First-principles data

Task: estimate the PBEsol result for a neutral missing Ge atom (5-fold site) in SrIrGe3 in I4mm, No. 107 (supercell of 25 atoms).
Answer: average DOS within approximately ±0.4 eV of the Fermi level 0.406 states/eV per atom

Q: What does HSE06 give for Sc4Sb2PS in Cmmm?
A: The volume is 21.9 Å^3/atom.

Q: What does PBEsol give for Ga replacing Al in chalcopyrite lithium aluminum ditelluride (1-in-16 replacement)?
A: The calculated largest gap near EF is 2.073 eV and the calculated energy of the lowest unoccupied state relative to the highest occupied state is 2.073 eV.

Q: What does PBEsol give for Ge replacing Al in Fe2Al3Si in Fd-3m, No. 227 (1-in-12 replacement)?
A: The average DOS within approximately ±0.4 eV of the Fermi level is 0.590 states/eV per atom.

Task: estimate the BEEF-vdW result for the (11-20) surface of LiBaInCl6 in P312 (9.9 Å film).
Answer: calculated lowest direct band-gap energy E_dir 3.239 eV

Q: What does HSE12 give for the (11-20) surface of NiAg2Al5 in R3m (5.7 Å film) (remark: doubtful: the cells may differ in a second way, such as a distortion that only some of them made, so their differences needn't come from the stated change)?
A: The average DOS within approximately ±0.2 eV of the Fermi level is 0.253 states/eV per atom.

Task: estimate the PBEsol result for ordered Zr2.5Ti0.5Ir in P-4m2, No. 115.
Answer: volume 18.5 Å^3/atom

Task: estimate the PBEsol result for vanadium replacing Ag (site 2 of 2) in silver tetrathioarsenate in Pmn2_1, No. 31 (1-in-12 replacement).
Answer: ΔE_sub -1.61 eV

Q: What does HSE03 give for the (110) surface of Zr8N2O3 in C2/m (5.5 Å film)?
A: The calculated band gap Eg is 0.00 eV.

Q: What does HSE06 give for the HfWN (11-20) surface in P3m1, No. 156 (6.2 Å thick)?
A: The calculated band gap Eg is 0.00 eV.

Q: What does PBEsol give for the (001) surface of GdScO3 in P21/m (12.0 Å film)?
A: The maximum local spin moment is 6.860 μB.

Q: What does PET-OMat-S (machine-learned potential) give for the Zr3NbN3 (001) surface in Cmcm, No. 63 (4.6 Å thick)?
A: The γ_surf is 1.42 J m-2.

Q: What does HSE06 give for a neutral missing Ca atom in Ca2Zn4Ga3Si in P-4m2, No. 115 (supercell of 30 atoms) (remark: doubtful)?
A: The average DOS within approximately ±0.4 eV of the Fermi level is 0.291 states/eV per atom.

Q: What does PBEsol give for Sc2Co3Ge in P6_3/mmc, No. 194?
A: The theoretical density is 6.966 g/cm³, the average nearest-neighbour interatomic distance is 2.503 Å, the a is 4.972 Å, the c is 7.558 Å and the Sc–neighbour distance averaged over the 16 closest atoms is 2.875 Å.

Task: estimate the HSE06 result for LaZrTe3 in C2/m, No. 12.
Answer: average DOS within approximately ±0.4 eV of the Fermi level 0.439 states/eV per atom

Q: What does r2SCAN+SOC give for the LaPdGeP (100) surface in P4/nmm, No. 129 (10.4 Å thick)?
A: The work function is 3.71 eV.

Task: estimate the HSE06 result for BaAu11Zn in C2/m, No. 12.
Answer: average DOS within approximately ±0.4 eV of the Fermi level 0.230 states/eV per atom

Task: estimate the HSE06 result for ZrTiAs2Te2 in Imm2.
Answer: average DOS within approximately ±0.4 eV of the Fermi level 0.149 states/eV per atom

Q: What does r2SCAN give for Sr replacing Rb in Rb2VCl4Br2 in I4/mmm, No. 139 (1-in-8 replacement) (remark: doubtful: the cells may be in different spin or electronic states, so their differences needn't come from the stated change)?
A: The ΔE_sub is -3.30 eV.

Q: What does PBEsol give for Zr replacing Mn in manganese aluminum in Pm-3m, No. 221 (1-in-16 replacement) (remark: doubtful)?
A: The total spin magnetic moment of the cell is 25.75 μB.

Q: What does r2SCAN give for BaTiS4 in C2/c, No. 15?
A: The enthalpy of formation is -1.55 eV atom⁻¹.

Q: What does HSE06 give for a (0001) film of Fe2Co2Ge (film thickness ~12 Å, plane indexed on the ordered lattice, Ru replacing the outermost Fe atoms)?
A: The calculated band gap Eg is 0.00 eV.

Task: estimate the PBEsol result for HfTi15Zn8N8 in P3m1, No. 156.
Answer: average DOS within approximately ±0.4 eV of the Fermi level 0.537 states/eV per atom

Q: What does PBEsol give for Sr replacing Rb in Rb2TeO2F4 in I4/m, No. 87 (1-in-8 replacement)?
A: The ΔE_sub is -1.47 eV.

Q: What does DD-r2SCANH give for Sc replacing Ca (site 1 of 2) in two-layer pseudowollastonite (monocalcium silicate) in C2/c, No. 15 (1-in-6 replacement)?
A: The calculated largest gap near EF is 5.624 eV, the calculated energy of the lowest unoccupied state relative to the highest occupied state is 2.978 eV, the total spin magnetic moment of the cell is 1 μB and the maximum local spin moment is 0.642 μB.

Task: estimate the r2SCAN result for Ta replacing vanadium in Zr2VFe3 in P6_3/mmc, No. 194 (1-in-6 replacement) (remark: doubtful).
Answer: average DOS within approximately ±0.4 eV of the Fermi level 0.807 states/eV per atom, spin polarization P close to the Fermi level 14.43 %, total spin magnetic moment of the cell 23.22 μB and maximum local spin moment 2.460 μB

Task: estimate the BLYP result for a neutral missing O atom (site 2 of 3) in a sheet of arsenious oxide (supercell of 20 atoms).
Answer: ionization energy 4.95 eV

Q: What does PBEsol give for Co3RhSb8 in P1, No. 1?
A: The average DOS within approximately ±0.4 eV of the Fermi level is 0.265 states/eV per atom and the energy of mixing ΔE_mix (reference states: RhSb2 and CoSb2, both in space group P21/c) is 6.912 meV per atom.

Task: estimate the PBEsol result for the ScIn3GaN5 (100) surface in Imm2, No. 44 (6.9 Å thick) (remark: doubtful: the cells may differ in a second way, such as a distortion that only some of them made, so their differences needn't come from the stated change).
Answer: conduction band minimum below the vacuum level 4.44 eV

Task: estimate the LDA result for a neutral Ga-on-P antisite defect (site 3 of 3) in Ga6NP3As2 in Pm, No. 6 (24-atom supercell, referenced to the pure elements) (remark: doubtful: it includes the strain energy of another functional's geometry).
Answer: energy of formation 1.79 eV

Q: What does PBEsol give for Ag3Cu in P6_3/mmc, No. 194?
A: The enthalpy of formation is 0.08 eV atom⁻¹.

Q: What does v2-sregTM give for the YScIrNi (110) surface in F-43m, No. 216 (6.9 Å thick)?
A: The calculated band gap Eg is 0.00 eV.